layered hexagonal (held flat) ZnO with Na on 25% of the cation sites and Al on 25% of the cation sites, stress-free, one quasi-random Zn24Na12Al12O48 cell by HSE06 on r2SCAN+rVV10 geometries (remark: not checked against measurements) => VBO vs. wurtzite phase, anion-site alignment -0.19 eV, lowest unoccupied level relative to that of the wurtzite phase, aligned at the anions 0.18 eV
sphalerite-structure GaN:(Be,Hf) with 16.7 at.% Be and 16.7 at.% Hf relative to all cations, stress-free, one quasi-random Ga32Be8Hf8N48 cell by HSE06 on r2SCAN+rVV10 geometries (remark: not checked against measurements) => VBO vs. wurtzite phase, anion-site alignment -0.29 eV, lowest unoccupied level relative to that of the wurtzite phase, aligned at the anions -0.09 eV
Mg-substituted ZnS in the zinc blende structure, with a Mg cation site fraction of 33.3%, stress-free, one quasi-random Zn32Mg16S48 cell by HSE06 on r2SCAN+rVV10 geometries (remark: not checked against measurements) => VBO vs. wurtzite phase, anion-site alignment -0.01 eV, lowest unoccupied level relative to that of the wurtzite phase, aligned at the anions -0.07 eV
ZnS with 8.33% cation-site Mg doping in the layered-hexagonal (h-BN-type) phase, layers held planar, stress-free, one quasi-random Zn44Mg4S48 cell by HSE06 on r2SCAN+rVV10 geometries (remark: not checked against measurements) => VBO vs. wurtzite phase, anion-site alignment 0.15 eV, lowest unoccupied level relative to that of the wurtzite phase, aligned at the anions -0.74 eV